Calculated properties

Nb substituting for Ta in monoclinic LaTaO4 (P21/c) (1 in 4) was studied in GGA-PBEsol, where its substitution energy equals 0.68 eV.
HfTlS2F (P21/m, monoclinic) was studied in HSE12, where its calculated band gap equals 2.51 eV.